Calculated properties

rhombohedral Ba3Bi2O8 (R-3m, no. 166) by DFT (r2SCAN) → magnetic moment 0.0 μB per atom
orthorhombic Hf3TaGa2 (Fmm2, no. 42) by DFT (r2SCAN) → magnetic moment 0.0 μB per atom